Crystal, Symmetry, Case, Method, Remark, Theoretical smallest valence-to-conduction band gap at the same k-point [eV]
PbSnSSe (010) surface, Cm, 18.8 Å film, vdW-DF2, -, 0.856
B2PAs, I-42d, -, LDA+SOC, -, 1.278
magnesium sesquicarbide (001) surface, Pnnm, 9.3 Å film, DFT (r2SCAN), -, 1.306
Zn5SeTe4, I-4m2, "(100) surface, 4.2 Å film", HISS, -, 3.168
SnPtS2Se2, Cm, "sheet, 4 layers", HISS, -, 1.208
KYTe2 (10-10) surface, R-3m, 5.1 Å film, DFT (r2SCAN), -, 1.020
CsLi2BiBr6, R-3, "(11-20) surface, 6.9 Å film", HISS, -, 4.418
3R-copper aluminum oxide (11-20) surface, -, 10.0 Å film, DFT (r2SCAN), -, 1.937
YCuSb2, P4/nmm, "(100) surface, 4.3 Å film", hybrid DFT (HSE06), doubtful, 0.629
aluminum tetraoxycarbide (010) surface, Cmc21, 8.6 Å film, optB88-vdW, -, 0.478
NaMg2InSe4 (100) surface, I-42m, 9.4 Å film, HISS, -, 2.590
InSbSe, Cm, "freestanding sheet, 2 layers", PBEsol+D3(BJ), -, 1.243
Ca2CdO3, P-3m1, -, HSEsol, -, 4.033
Tl2HgSnTe4, I-42m, "(100) surface, 12.6 Å film", hybrid DFT (HSE06), -, 1.354
LiF2H, R-3m, -, vdW-DF2, -, 7.998
ordered Cd0.75Zn0.25S0.25Te0.75, R3m, -, HSE12, -, 1.409